According to r²SCAN, strontium niobium fluoride (SrNbF7) [P21/m] has an ε_inf of 2.48, an ε_ionic of 6.32, a refraction index of 1.57, a Δn of 0.032, a sub-bandgap reflectance of 0.050 and an electronic part of the polarisability (αel) of 9.27 Å³ per formula unit.
At the r²SCAN level, edgarbaileyite (Hg6Si2O7) shows an ε_inf of 5.27, an ε_ionic of 5.96, a refraction index of 2.30, a Δn of 0.474, a sub-bandgap reflectance of 0.155 and an electronic part of the polarisability (αel) of 35.9 Å³ per formula unit. When it is measured, the refractive index is 2.1 (at 589 nm, least principal value).
According to HSE06, CaY2F8 [Fmm2] has an ε_inf of 2.15, a refraction index of 1.47, a Δn of 0.029, a sub-bandgap reflectance of 0.036 and an electronic part of the polarisability (αel) of 10.6 Å³ per formula unit.
At the HSE06 level, silver thioaluminate (AgAlS2) [Pna21] shows an ε_inf of 4.99, a refraction index of 2.23, a Δn of 0.048, a sub-bandgap reflectance of 0.145 and an electronic part of the polarisability (αel) of 11.6 Å³ per formula unit. Experiment gives AgAlS2 (chalcopyrite, I-42d) a refractive index of 2.3.
At the HSE06 level, Cu1 Ge1 La3 S7 [P63] shows an ε_inf of 6.27, a refraction index of 2.50, a Δn of 0.042, a sub-bandgap reflectance of 0.184 and an electronic part of the polarisability (αel) of 41.9 Å³ per formula unit.
According to r²SCAN, Ca2 Li4 Mg1 N6 Si2 [C2/m] has an ε_inf of 4.44, an ε_ionic of 13.3, a refraction index of 2.11, a Δn of 0.069, a sub-bandgap reflectance of 0.127 and an electronic part of the polarisability (αel) of 20.4 Å³ per formula unit.
At the r²SCAN and HSE06 level, CuSeO4·H2O [P-1] shows an ε_inf of 2.97, an ε_ionic of 3.33, a refraction index of 1.72, a Δn of 0.150, a sub-bandgap reflectance of 0.071 and an electronic part of the polarisability (αel) of 9.14 Å³ per formula unit. In the lab, CuSeO4·H2O (P-1) shows a refractive index of 1.752 (at 589 nm, greatest principal value).
At the HSE06 level, RbGaS2 [C2/c] shows an ε_inf of 3.92, a refraction index of 1.98, a Δn of 0.077, a sub-bandgap reflectance of 0.108 and an electronic part of the polarisability (αel) of 12.2 Å³ per formula unit.
According to r²SCAN, La1 O6 Sb1 Sr2 [R-3] has an ε_inf of 3.76, an ε_ionic of 15.8, a refraction index of 1.94, a Δn of 0.041, a sub-bandgap reflectance of 0.102 and an electronic part of the polarisability (αel) of 17.4 Å³ per formula unit.
According to r²SCAN and HSE06, neodymium manganese aluminum sulfide (Nd3MnAlS7) [P63] has an ε_inf of 6.28, an ε_ionic of 10.1, a refraction index of 2.51, a Δn of 0.015, a sub-bandgap reflectance of 0.185 and an electronic part of the polarisability (αel) of 40.6 Å³ per formula unit.
According to HSE06, thallium bismuth chloride (TlBi2Cl7) [P-1] has an ε_inf of 4.12, a refraction index of 2.03, a Δn of 0.087, a sub-bandgap reflectance of 0.116 and an electronic part of the polarisability (αel) of 34.7 Å³ per formula unit.
At the r²SCAN level, Sn(AsO4)F [Pnma] shows an ε_inf of 2.97, an ε_ionic of 3.99, a refraction index of 1.72, a Δn of 0.102, a sub-bandgap reflectance of 0.070 and an electronic part of the polarisability (αel) of 9.20 Å³ per formula unit.
At the HSE06 level, monoclinic SrBiO3 shows an ε_inf of 6.08, a refraction index of 2.47, a Δn of 0.064, a sub-bandgap reflectance of 0.179 and an electronic part of the polarisability (αel) of 11.6 Å³ per formula unit.
At the r²SCAN+U and HSE06 level, CsMn(CN)3 [Fm-3m] shows an ε_inf of 4.69, an ε_ionic of 5.13, a refraction index of 2.17, a Δn of 0.142, a sub-bandgap reflectance of 0.136 and an electronic part of the polarisability (αel) of 16.9 Å³ per formula unit.
At the r²SCAN level, BaTa2V2O11 [R-3m] (remark: has imaginary modes) shows an ε_inf of 4.08, a refraction index of 2.02, a Δn of 0.115, a sub-bandgap reflectance of 0.114, an electronic part of the polarisability (αel) of 30.4 Å³ per formula unit and a frequency of the highest polar LO mode of 1057 cm^-1.
At the HSE06 level, lanthanum gallium titanium oxide (LaGaTiO5) [C2/c] shows an ε_inf of 4.33, a refraction index of 2.08, a Δn of 0.068, a sub-bandgap reflectance of 0.123 and an electronic part of the polarisability (αel) of 12.8 Å³ per formula unit.